When initially bare Si0.5Ge0.5(100), with buckled dimers (p(2×2)), after adsorbing 1.6 O per nm² (1.23 nm² cell) is calculated with r2SCAN+rVV10 (remark: a rebuilt layer, which a real surface needn't reach; one random arrangement of the alloy; this method missed its lab check on level shifts), the highest occupied energy level in the top half of the slab with respect to vacuum is -5.39 eV and the E_LUMO − E_vac for the upper half of the slab is -4.65 eV.
When initially bare bixbyite In2O3(111), after adsorbing 6.8 HCl per nm² (1.78 nm² cell) is calculated with r2SCAN+rVV10 (remark: a rebuilt layer, which a real surface needn't reach), the highest occupied energy level in the top half of the slab with respect to vacuum is -8.14 eV and the E_LUMO − E_vac for the upper half of the slab is -5.20 eV.
When a rearranged form of hydroxylated tetragonal SrTiO3(001), SrO-ended, with OH that bridge two Sr and lattice OH, after replacing 3.3 OH per nm² by F (1.21 nm² cell) is calculated with HSE06//r2SCAN+rVV10, the highest occupied energy level in the top half of the slab with respect to vacuum is -6.82 eV and the E_LUMO − E_vac for the upper half of the slab is -3.13 eV.
When HCl-dosed hydroxylated m-ZrO₂(1̄11), 4.5 bridging OH/nm² before dosing and 3.0 HCl/nm² adsorbed (lateral cell area of 1.33 nm²) is calculated with r2SCAN+rVV10 (remark: a rebuilt layer, which a real surface needn't reach), the highest occupied energy level in the top half of the slab with respect to vacuum is -7.49 eV and the E_LUMO − E_vac for the upper half of the slab is -3.21 eV.